Computed values

r²SCAN+rVV10 run on NiNF (P-3m1, trigonal) finished: field gradient Vzz (Ni) = 1.10 ×10²¹ V/m², field gradient's asymmetry (Ni) = 0.00, quadrupole coupling size (Ni) = 4.30 MHz, highest NQR line (Ni) = 2.15 MHz, field gradient Vzz (N) = 0.65 ×10²¹ V/m², field gradient's asymmetry (N) = 0.00